{"compound": "FeCuRb2Cl6", "space_group": "C2/m", "method": "r2SCAN+U+rVV10", "computed VBM–CBM gap [eV]": 0.82}
{"compound": "Ag6GdNaO8", "space_group": "Pm-3", "method": "DFT-r2SCAN", "computed VBM–CBM gap [eV]": 0.00}
{"compound": "FeLu2Li2O5", "space_group": "P2_1/m", "method": "r2SCAN+U", "computed VBM–CBM gap [eV]": 2.92}
{"compound": "ThTe2Se", "space_group": "P2_1/m", "method": "HSEsol", "computed VBM–CBM gap [eV]": 1.01}
{"compound": "CuNa2P", "space_group": "Cmcm", "method": "DFT-HSE06", "computed VBM–CBM gap [eV]": 1.31}
{"compound": "MoMgCa2O6", "space_group": "R3", "method": "r2SCANh", "computed VBM–CBM gap [eV]": 3.98}
{"compound": "VGa3", "space_group": "C2/m", "method": "DFT-r2SCAN", "computed VBM–CBM gap [eV]": 0.00}
{"compound": "ScLuCl3", "space_group": "C2/m", "method": "DD-RSH-CAM with spin-orbit coupling", "computed VBM–CBM gap [eV]": 1.48}
{"compound": "Bi2Cs", "space_group": "P6_3/mmc", "experiment": "Bi2Cs (Fd-3m): band gap = 0 eV (a metal, no gap)", "method": "DFT-PBE", "computed VBM–CBM gap [eV]": 0.00}
{"compound": "ordered CdTe0.6Se0.4", "space_group": "R3m", "experiment": "CdTe0.6Se0.4 (alloy): band gap = 1.32 eV (minimum of gap versus composition)", "method": "DFT-HSE06", "computed VBM–CBM gap [eV]": 1.07}
{"compound": "Tm3ScS6", "space_group": "R3", "method": "DFT-HSE06", "remark": "4f levels left out", "computed VBM–CBM gap [eV]": 2.97}
{"compound": "BaB2O2F4", "space_group": "P21/c", "method": "DD-r2SCANH with spin-orbit coupling", "computed VBM–CBM gap [eV]": 10.70}
{"compound": "half-Heusler PdDySb", "method": "DFT-PBE", "remark": "4f levels left out", "computed VBM–CBM gap [eV]": 0.23}
{"compound": "KAs3O4Cl2", "space_group": "P1", "method": "an optimally tuned hybrid with spin-orbit coupling", "computed VBM–CBM gap [eV]": 6.76}
{"compound": "PbLi2O2", "space_group": "C2/c", "method": "DFT-HSE06", "computed VBM–CBM gap [eV]": 3.16}
{"compound": "Ge2H6BrCl", "space_group": "Pmc21", "method": "DFT-HSE06", "computed VBM–CBM gap [eV]": 5.51}
{"compound": "Al2K2Sb2O7", "space_group": "P-3m1", "method": "DFT-PBE", "computed VBM–CBM gap [eV]": 3.54}
{"compound": "ArTl2PdF6", "space_group": "I4/mmm", "method": "DFT-HSE06", "computed VBM–CBM gap [eV]": 2.94}
{"compound": "Ta2Rb2O3F6", "space_group": "P-3m1", "method": "DFT-HSE06", "computed VBM–CBM gap [eV]": 5.55}
{"compound": "AgTe2I", "space_group": "P2_1", "method": "DFT-HSE06", "computed VBM–CBM gap [eV]": 1.72}
{"compound": "NaLaMgWO6", "space_group": "C2/m", "method": "DFT-HSE06", "computed VBM–CBM gap [eV]": 4.63}
{"compound": "CuKTe", "space_group": "P6_3/mmc", "method": "DD-r2SCANH with spin-orbit coupling", "computed VBM–CBM gap [eV]": 1.92}
{"compound": "ScGeF5", "space_group": "Ama2", "method": "r2SCAN+rVV10", "computed VBM–CBM gap [eV]": 4.41}
{"compound": "Al9Pd8Fe4Mn3", "space_group": "P4/mmm", "method": "DFT-r2SCAN", "computed VBM–CBM gap [eV]": 0.00}
{"compound": "CrLiH2", "space_group": "P4/nmm", "method": "DFT-r2SCAN", "computed VBM–CBM gap [eV]": 0.00}
{"compound": "ZrHgGa", "space_group": "Cmmm", "method": "DFT-r2SCAN", "computed VBM–CBM gap [eV]": 0.00}
{"compound": "CeCs2At6", "space_group": "I4/m", "method": "DFT-HSE06", "computed VBM–CBM gap [eV]": 1.52}
{"compound": "Ni2CrO5", "space_group": "I41/amd", "method": "r2SCAN+U", "computed VBM–CBM gap [eV]": 0.56}
{"compound": "Be4NiCo", "space_group": "P4/mmm", "method": "DFT-r2SCAN", "computed VBM–CBM gap [eV]": 0.00}
{"compound": "MoThCs2O6", "space_group": "Fm-3m", "method": "DFT-HSE06", "computed VBM–CBM gap [eV]": 3.17}
{"compound": "Zn3FeSe3S", "space_group": "Pmm2", "method": "DFT-r2SCAN", "computed VBM–CBM gap [eV]": 0.51}
{"compound": "NaK2BP2", "space_group": "C2/m", "method": "DFT-HSE06", "computed VBM–CBM gap [eV]": 2.51}